Calculated properties

- TlRu2(P2O7)2 (P-1): r2SCAN meta-GGA Tl 6s PDOS per atom integrated over occupied states 1.9, band center ε_6s − E_VBM of occupied Tl states -3.33 eV, Tl 6p PDOS per atom integrated over occupied states 0.4, band center ε_6p − E_VBM of occupied Tl states -5.21 eV, Ru 4d PDOS per atom integrated over occupied states 6.0, band center ε_4d − E_VBM of occupied Ru states -3.17 eV
- Cs3BiSc2Te6 (C2/m): r2SCAN+rVV10 mean Bader charge on cesium atoms 0.75 e, mean Bader charge on bismuth atoms 0.90 e, mean Bader charge on scandium atoms 1.73 e, mean Bader charge on tellurium atoms -1.10 e
- intermetallic Zr2NbPt (P4/mmm): r2SCAN meta-GGA reflectance at 450 nm 55 %, reflectance at 550 nm 62 %, reflectance at 633 nm 63 %, reflectance at 650 nm 63 %
- intermetallic CuAu12Zn7 (R-3): r2SCAN meta-GGA mean Bader atomic volume of copper 12.8 Å3, mean Bader atomic volume of gold 19.6 Å3, mean Bader atomic volume of zinc 12.4 Å3
- Ti2CoIr2AuAl2 (P-4m2): r2SCAN meta-GGA Ti-3d N(EF) per eV per Ti atom 0.89, Co-3d N(EF) per eV per Co atom 0.31, Ir-5d N(EF) per eV per Ir atom 0.43, Au-5d N(EF) per eV per Au atom 0.25, Al-3p N(EF) per eV per Al atom 0.29
- K2BePo2 (Ibam): r2SCAN+rVV10 mean Bader atomic volume of potassium 23.7 Å3, mean Bader atomic volume of beryllium 4.2 Å3, mean Bader atomic volume of polonium 61.2 Å3
- AsTeS2 (P1): r2SCAN+rVV10 shifted to the HSE06 gap n(589 nm) at 5° from the b axis 2.20, 589 nm refractive index along an indicatrix axis inclined at 14° to a 2.78, refractive index at 589 nm nearly normal to the ab plane 3.31
- intermetallic Zn6GaAl5 (Cmmm): r2SCAN meta-GGA width of the photon-energy range with hyperbolic dispersion 0.00 eV, mean imaginary part of the interband dielectric function from 800 to 2500 nm 22